DFT results

hafnium pyrovanadate (HfV2O7) [Pa-3], germanium atom occupying an oxygen lattice site (next to 2 V), 1 in every 28 substituted
functional: r2SCAN+D3(BJ)-ATM
remark: doubtful: differences from other cells or methods may come from unequal k-meshes, smearings or other settings
maximum site-projected spin moment: 0.500 Bohr magnetons

Cd8S4SeTe3 [P1], neutral sulfur vacancy (site 1 of 4), simulation box of 32 atoms
functional: B3LYP
theoretical maximum bandgap in the neighbourhood of the Fermi energy: 1.606 eV
theoretical ε(lowest unoccupied) − ε(highest occupied): 1.606 eV